DFT results

Q: What does r2SCAN meta-GGA give for the (100) surface of Hf2Rh2In (P4/mbm) (7.5 Å film) (remark: doubtful)?
A: The density of electronic states g(E) within roughly 0.2 eV on either side of the Fermi level is 0.705 states/eV per atom.

Q: What does GGA-PBEsol give for the (010) surface of Ta5W (Cmmm) (13.8 Å film)?
A: The density of electronic states g(E) within roughly 0.2 eV on either side of the Fermi level is 1.205 states/eV per atom.

Task: estimate the r2SCAN meta-GGA result for a (110) slab of tetragonal MgAu<sub>2</sub>Bi (P4/mmm, no. 123) (9.7 Å thick).
Answer: density of electronic states g(E) within roughly 0.2 eV on either side of the Fermi level 0.318 states/eV per atom

Q: What does GGA-PBEsol give for a (10-10) slab of rhombohedral Mg<sub>4</sub>Pt<sub>2</sub>PdAu (R-3m, no. 166) (3.9 Å thick) (remark: doubtful)?
A: The density of electronic states g(E) within roughly 0.2 eV on either side of the Fermi level is 0.329 states/eV per atom.

Task: estimate the HSE06 hybrid DFT result for a (010) slab of monoclinic La<sub>3</sub>Rh<sub>2</sub>In<sub>3</sub> (C2/m, no. 12) (11.9 Å thick).
Answer: density of electronic states g(E) within roughly 0.2 eV on either side of the Fermi level 0.547 states/eV per atom

Task: estimate the HSE06 hybrid DFT result for a (0001) slab of hexagonal Mg<sub>2</sub>PdAl (P6<sub>3</sub>/mmc, no. 194) (17.2 Å thick).
Answer: density of electronic states g(E) within roughly 0.2 eV on either side of the Fermi level 0.277 states/eV per atom

Q: What does GGA-PBEsol give for orthorhombic Sc<sub>5</sub>SbSe<sub>4</sub> (Immm, no. 71)?
A: The density of electronic states g(E) within roughly 0.2 eV on either side of the Fermi level is 0.544 states/eV per atom, the G<sub>VRH</sub> is 42.96 GPa, the VRH Young's modulus is 110.4 GPa, the Poisson's ratio ν<sub>H</sub> in the Hill approximation is 0.285, the isotropic aggregate V<sub>P</sub> is 5.175 km/s and the S-wave velocity of the polycrystalline material is 2.837 km/s.

Task: estimate the HSE06 hybrid DFT result for the (110) surface of Mn2Zn5 (C2/c) (8.6 Å film) (remark: not the ground state).
Answer: density of electronic states g(E) within roughly 0.2 eV on either side of the Fermi level 0.328 states/eV per atom and maximum atom-resolved spin moment 4.372 Bohr magnetons

Task: estimate the HISS result for a (11-20) film of V2AlC (about 7 Å thick (on the ordered crystal's own axes), with Si for the outermost Al).
Answer: density of electronic states g(E) within roughly 0.2 eV on either side of the Fermi level 0.287 states/eV per atom

Q: What does vdW-DF3-opt1 give for orthorhombic Nb<sub>8</sub>Ir (Fmmm, no. 69)?
A: The density of electronic states g(E) within roughly 0.2 eV on either side of the Fermi level is 0.840 states/eV per atom.

Task: estimate the HSE06 hybrid DFT result for the (110) surface of V4MoMn5 (P4/mmm) (8.1 Å film).
Answer: density of electronic states g(E) within roughly 0.2 eV on either side of the Fermi level 0.474 states/eV per atom

Q: What does r2SCAN meta-GGA give for WMo (P4/nmm)?
A: The density of electronic states g(E) within roughly 0.2 eV on either side of the Fermi level is 0.502 states/eV per atom.

Task: estimate the GGA-PBEsol result for a (110) slab of tetragonal TiAuAl (I4mm, no. 107) (8.3 Å thick).
Answer: density of electronic states g(E) within roughly 0.2 eV on either side of the Fermi level 0.940 states/eV per atom

Q: What does rVV10 give for a (100) slab of tetragonal PdPtGe (I-4m2, no. 119) (6.0 Å thick)?
A: The density of electronic states g(E) within roughly 0.2 eV on either side of the Fermi level is 0.321 states/eV per atom.

Task: estimate the HSE06 hybrid DFT result for the (010) surface of MnFe2Co3 (Cmmm) (6.0 Å film).
Answer: density of electronic states g(E) within roughly 0.2 eV on either side of the Fermi level 0.296 states/eV per atom, electron spin polarization in an energy window around E<sub>F</sub> -31.84 % and maximum atom-resolved spin moment 3.860 Bohr magnetons

Q: What does BEEF-vdW give for the (100) surface of MoPtNi2 (I-4m2) (5.4 Å film)?
A: The density of electronic states g(E) within roughly 0.2 eV on either side of the Fermi level is 1.202 states/eV per atom.